Relaxed structures from a DFT study of the aqueous equilibrium [Ag(C5H7O2)(H2O)2] ⇌ [Ag(C5H7O2)(OH)]⁻ + H2O + H⁺; ligand, in any protonation state: acetylacetonate

They can include metastable forms and fragments. Learned potentials proposed many of the starting structures.

A dissolved species (1 Ag, 5 C, 8 H and 3 O atoms, charge -1, singlet), relaxed in B3LYP-D4 in a continuum of water:
17
pbc="F F F"
Ag -1.322 0.784 -1.146
C 1.632 1.854 0.44
C 1.108 0.44 0.265
O 1.883 -0.424 -0.194
C -0.264 0.199 0.692
C -0.83 -1.12 0.969
C -0.273 -2.361 0.31
O -1.783 -1.239 1.766
H 0.838 2.583 0.648
H 2.19 2.156 -0.459
H 2.342 1.854 1.286
H -0.661 0.975 1.358
H 0.668 -2.639 0.813
H -0.033 -2.193 -0.749
H -0.99 -3.186 0.414
O -2.406 1.42 -2.829
H -2.099 0.897 -3.584

A dissolved species (1 Ag, 5 C, 8 H and 3 O atoms, charge -1, singlet), relaxed in B3LYP-D4 in a continuum of water:
17
pbc="F F F"
Ag -1.53 -1.09 0.317
C 1.889 -1.084 1.126
C 1.052 0.048 0.558
O 1.108 1.162 1.117
C 0.272 -0.258 -0.635
C -0.287 0.743 -1.541
C -0.618 2.136 -1.056
O -0.495 0.458 -2.739
H 1.767 -1.123 2.219
H 1.643 -2.061 0.69
H 2.95 -0.862 0.92
H 0.608 -1.16 -1.161
H -1.262 2.638 -1.791
H -1.1 2.124 -0.07
H 0.318 2.709 -0.95
O -3.289 -1.888 1.141
H -3.027 -2.491 1.853

A dissolved species (1 Ag, 5 C, 8 H and 3 O atoms, charge -1, singlet), relaxed in B3LYP-D4 in a continuum of water:
17
pbc="F F F"
Ag 1.177 1.696 -0.02
C 0.157 -1.434 1.354
C 1.031 -1.144 0.152
O 2.137 -1.722 0.08
C 0.626 -0.235 -0.919
C -0.737 0.056 -1.362
C -1.931 -0.022 -0.436
O -0.939 0.369 -2.555
H 0.765 -1.909 2.135
H -0.646 -2.131 1.063
H -0.319 -0.529 1.753
H 1.314 -0.298 -1.772
H -2.193 -1.078 -0.26
H -2.788 0.475 -0.911
H -1.732 0.436 0.542
O 1.701 3.531 0.858
H 2.376 3.939 0.296

A dissolved species (1 Ag, 5 C, 8 H and 3 O atoms, charge -1, singlet), relaxed in B3LYP-D4 in a continuum of water:
17
pbc="F F F"
Ag 0.266 0.258 2.042
C -1.805 -0.071 -0.855
C -1.046 1.131 -0.333
O -1.67 2.207 -0.204
C 0.375 1.082 0.006
C 1.394 0.212 -0.58
C 1.075 -1.153 -1.15
O 2.579 0.606 -0.631
H -2.883 0.127 -0.784
H -1.561 -0.99 -0.307
H -1.548 -0.236 -1.913
H 0.772 2.089 0.19
H 0.584 -1.037 -2.129
H 0.397 -1.727 -0.505
H 2.01 -1.711 -1.292
O 0.115 -0.496 3.996
H 0.947 -0.291 4.449

A dissolved species with 12 outer waters (1 Ag, 5 C, 32 H and 15 O atoms, charge -1, singlet), relaxed in B3LYP-D4 in a continuum of water:
53
pbc="F F F"
Ag 0.968 -0.385 -0.052
C 3.945 0.88 1.494
C 3.311 -0.49 1.632
O 4.035 -1.499 1.486
C 1.895 -0.528 1.947
C 1.155 -1.698 2.386
C 1.702 -3.092 2.227
O 0.022 -1.557 2.915
H 3.213 1.695 1.551
H 4.488 0.937 0.538
H 4.687 1.003 2.3
H 1.487 0.415 2.326
H 2.544 -3.231 2.923
H 2.097 -3.256 1.215
H 0.917 -3.825 2.454
O -0.255 -0.267 -1.773
H 0.171 -0.286 -2.651
O -1.968 -2.847 1.285
H -1.6 -2.826 0.368
H -1.266 -2.484 1.863
O -1.883 2.558 0.329
H -1.584 2.022 1.093
H -2.304 1.887 -0.261
O 0.067 2.492 -1.677
H -0.552 2.716 -0.946
H 0.009 1.503 -1.701
O 0.609 0.141 -4.522
H 0.146 -0.467 -5.118
H 0.063 0.96 -4.525
O -1.527 0.688 2.448
H -2.301 0.245 2.019
H -0.891 -0.045 2.63
O -3.526 1.695 -3.76
H -2.618 2 -4.001
H -3.763 1.048 -4.442
O -2.76 0.525 -1.349
H -3.123 0.893 -2.186
H -1.834 0.219 -1.574
O -3.555 -0.592 1.074
H -3.07 -1.451 1.121
H -3.362 -0.242 0.175
O -0.917 2.469 -4.186
H -0.579 2.633 -3.263
H -0.716 3.27 -4.692
O -1.168 -2.753 -1.365
H -1.99 -2.851 -1.869
H -0.849 -1.824 -1.565
O -2.21 2.074 4.711
H -2.629 2.887 4.392
H -1.978 1.574 3.889
O 6.67 -1.282 0.844
H 6.869 -0.337 0.767
H 5.706 -1.313 1.077

A dissolved species with 12 outer waters (1 Ag, 5 C, 34 H and 16 O atoms, charge -1, singlet), relaxed in B3LYP-D4 in a continuum of water:
56
pbc="F F F"
Ag 0.156 -0.453 -0.655
C 3.055 -2.124 -2.008
C 1.792 -1.641 -2.695
O 1.171 -2.441 -3.421
C 1.415 -0.25 -2.466
C 0.472 0.497 -3.272
C -0.546 -0.188 -4.148
O 0.503 1.758 -3.263
H 3.776 -2.429 -2.784
H 2.822 -3.016 -1.406
H 3.513 -1.362 -1.366
H 2.211 0.371 -2.041
H -1.296 0.537 -4.488
H -1.031 -1.025 -3.629
H -0.03 -0.612 -5.025
O -1.213 -0.695 0.971
O -0.396 1.487 2.24
H -2.08 -0.429 0.6
H -0.603 1.369 3.194
H -0.737 0.656 1.786
O -2.9 2.647 -1.147
H -2.528 2.809 -2.046
H -2.212 2.98 -0.526
O 2.985 -1.085 1.384
H 2.661 -0.157 1.247
H 3.347 -1.086 2.282
O -1.123 -3.336 0.522
H -1.233 -2.359 0.714
H -1.605 -3.789 1.23
O -3.591 0.129 -0.382
H -3.354 1.044 -0.684
H -4.39 0.242 0.153
O -1.789 3.15 -3.642
H -0.928 2.661 -3.581
H -1.545 4.086 -3.691
O -0.906 3.511 0.559
H -1.031 4.357 1.015
H -0.766 2.831 1.272
O 1.531 -3.445 1.35
H 1.939 -2.553 1.261
H 0.626 -3.381 0.966
O 0.661 -3.343 3.94
H 1.048 -3.405 3.027
H 1.355 -2.934 4.479
O 1.386 3.05 -0.987
H 1.106 2.576 -1.805
H 0.553 3.288 -0.523
O 2.14 1.484 1.185
H 1.965 1.965 0.342
H 1.269 1.496 1.649
O -0.999 0.729 4.852
H -1.214 -0.156 4.449
H -1.841 1.061 5.199
O -1.472 -1.588 3.536
H -1.381 -1.284 2.595
H -0.718 -2.205 3.684
